{"formula": "LiCaAlF6", "sg": "P-31c", "case": "-1.5% biaxial strain in the (0001) plane", "xc": "PBEsol", "remark": "doubtful", "hole mass (harmonic mean over directions) [m_e]": 8.486}
{"formula": "monoclinic Ti3HfO8", "sg": "C2/m", "case": "+1.5% uniaxial deformation along [001]", "xc": "optB86b-vdW", "hole mass (harmonic mean over directions) [m_e]": 3.436}
{"formula": "tetragonal Ti3La2Na2O10", "sg": "I4/mmm", "case": "+4.5% (001) biaxial strain", "xc": "r²SCAN", "hole mass (harmonic mean over directions) [m_e]": 1.567}
{"formula": "InGaAl2O6", "sg": "Cm", "xc": "PBE", "remark": "doubtful", "hole mass (harmonic mean over directions) [m_e]": 3.930}
{"formula": "orthorhombic Hf2BiKO6", "sg": "Amm2", "xc": "PBE", "hole mass (harmonic mean over directions) [m_e]": 1.725}
{"formula": "Sc5InN6", "sg": "C2/m", "xc": "PBEsol", "hole mass (harmonic mean over directions) [m_e]": 0.529}
{"formula": "rhombohedral Mg4TeSe3", "sg": "R3m", "xc": "PBEsol", "hole mass (harmonic mean over directions) [m_e]": 0.479}
{"formula": "orthorhombic Ti3ZrO8", "sg": "C222", "case": "+0.5% uniaxial deformation along [010]", "xc": "PBE", "remark": "doubtful", "hole mass (harmonic mean over directions) [m_e]": 2.694}
{"formula": "ZrSnS4", "sg": "P-3m1", "xc": "LDA (VWN)", "hole mass (harmonic mean over directions) [m_e]": 0.718}
{"formula": "hexagonal TiSiC2", "sg": "P6_3mc", "case": "under +3.38% shear between [1-100] and [0001]", "xc": "PBE", "hole mass (harmonic mean over directions) [m_e]": 0.611, "energy relative to the unstrained cell [meV/atom]": 2.266, "shear stress [GPa]": 1.807}
{"formula": "GeBiInTe4", "case": "sheet", "xc": "PBE", "remark": "doubtful", "hole mass (harmonic mean over directions) [m_e]": 0.338}
{"formula": "CsBiMo2O8", "sg": "P-3m1", "xc": "WC", "remark": "doubtful", "hole mass (harmonic mean over directions) [m_e]": 2.008}
{"formula": "tetragonal Cd2SSe", "sg": "P-4m2", "case": "keeping the Hg2SSe lattice", "xc": "PBEsol", "hole mass (harmonic mean over directions) [m_e]": 0.196}
{"formula": "cubic HfPbO3", "xc": "PBEsol", "remark": "doubtful", "hole mass (harmonic mean over directions) [m_e]": 1.610}
{"formula": "trigonal Mg6Cd2S5Se3", "sg": "P3m1", "xc": "PBE+D3(BJ)", "hole mass (harmonic mean over directions) [m_e]": 0.450}
{"formula": "In2TeSe", "case": "sheet", "xc": "PBEsol", "hole mass (harmonic mean over directions) [m_e]": 0.212, "mean in-plane Young's modulus of the sheet [N/m]": 46.68}
{"formula": "K2PtC2", "sg": "P-3m1", "xc": "optB88-vdW", "remark": "doubtful", "hole mass (harmonic mean over directions) [m_e]": 0.509}
{"formula": "zinc-blende InP", "xc": "RPBE", "hole mass (harmonic mean over directions) [m_e]": 0.097, "measured": "hole mass 0.56 m_e (300 K)"}
{"formula": "hexagonal WO3", "sg": "P6/mmm", "xc": "RPBE", "remark": "doubtful", "hole mass (harmonic mean over directions) [m_e]": 1.867}
{"formula": "rhombohedral GaScMg3O6", "sg": "R3m", "case": "under +1.5% shear between [1-100] and [0001]", "xc": "PBE", "hole mass (harmonic mean over directions) [m_e]": 1.248}
{"formula": "hexagonal MoWS2Se2", "sg": "P-6m2", "xc": "rev-vdW-DF2", "remark": "doubtful", "hole mass (harmonic mean over directions) [m_e]": 0.661}
{"formula": "tetragonal Zn5S2Se3", "sg": "I-4m2", "xc": "PBE", "hole mass (harmonic mean over directions) [m_e]": 0.274}
{"formula": "MgGeO2", "sg": "Cm", "xc": "LDA", "hole mass (harmonic mean over directions) [m_e]": 1.752}
{"formula": "PbZrO3", "sg": "Amm2", "case": "-0.8% biaxial strain in the (001) plane", "xc": "LAK", "hole mass (harmonic mean over directions) [m_e]": 0.642, "energy relative to the unstrained cell [meV/atom]": 1.800, "mean in-plane stress, positive in tension [GPa]": -2.187}
{"formula": "trigonal Sc2Ge2Te5", "sg": "P-3m1", "xc": "GLLB-SC", "hole mass (harmonic mean over directions) [m_e]": 0.538}
{"formula": "orthorhombic TiZrPb2O6", "sg": "Amm2", "case": "-2% uniaxial deformation along [010]", "xc": "PBE", "remark": "doubtful", "hole mass (harmonic mean over directions) [m_e]": 0.603}
{"formula": "orthorhombic GeSi2O6", "sg": "C222", "xc": "mBJ", "remark": "doubtful", "hole mass (harmonic mean over directions) [m_e]": 4.195}
{"formula": "tetragonal CaK2H2Cl2", "sg": "P4/mmm", "xc": "PBE+D3(BJ)", "remark": "doubtful", "hole mass (harmonic mean over directions) [m_e]": 1.658}
{"formula": "rhombohedral Pb5S2Se3", "sg": "R-3m", "xc": "r²SCAN", "remark": "doubtful", "hole mass (harmonic mean over directions) [m_e]": 0.139}
{"formula": "Hf2TeSeS2", "case": "sheet, +1.5% biaxial strain in its plane", "xc": "PBEsol", "hole mass (harmonic mean over directions) [m_e]": 0.204, "energy relative to the unstrained cell [meV/atom]": 4.094, "mean in-plane stress, positive in tension [N/m]": 1.194}
{"formula": "SnPbI6", "case": "sheet, under an in-plane biaxial strain of +1.2%", "xc": "PBEsol", "hole mass (harmonic mean over directions) [m_e]": 1.393, "energy relative to the unstrained cell [meV/atom]": 0.623, "mean in-plane stress, positive in tension [N/m]": 0.137}
{"formula": "W2Se3Te", "sg": "Pmm2", "xc": "PBE+D3(BJ)", "remark": "doubtful", "hole mass (harmonic mean over directions) [m_e]": 1.005}